Simulation summary

| Crystal | System | Method | Remark | Zirconium 3d5/2 core-electron binding energy shift (ΔCEBE) from the same level in the substrate [eV] |
|---|---|---|---|---|
| hydroxylated monoclinic ZrO2(-111) surface (4.5 bridging OH/nm²) | surface Zr atom (bonded to 6 O, and to Cl of the adsorbate; 1.6 Å below the adsorbate-free surface's top heavy atom) beside the adsorbed product of the step O-H* + TaCl5 → O-TaCl4* + HCl, surface coverage 0.75 nm⁻² | PBEsol ΔSCF on r²SCAN+rVV10 geometries | its lab check passed, but had no case like this; the product may have lower forms; less sure for a transition metal in a compound | -0.20 |